{"formula": "Ti2Pt2In", "sg": "P4/mbm", "case": "(100) surface, 3.7 Å film", "xc": "PBEsol+DMFT", "maximum PM-phase persistent d-shell moment [Bohr magnetons]": 0.369, "largest instantaneous d-shell magnetic moment [Bohr magnetons]": 1.611, "mass enhancement m*/m": 1.296}
{"formula": "scandium cobalt silicide Sc2CoSi2", "sg": "C2/m", "xc": "DFT (r2SCAN)", "DOS within ~0.2 eV of EF [states/eV per atom]": 0.662}
{"formula": "Mo2Zn9Al3", "sg": "P-3m1", "case": "neutral Zn-on-Mo antisite, 42-atom cell, from the pure elements", "xc": "DFT (PBEsol)", "defect formation energy [eV]": 2.29}
{"formula": "Au-In-Bi compound AuInBi", "sg": "C2/m", "xc": "DFT (PBEsol)", "bulk modulus B0 [GPa]": 62}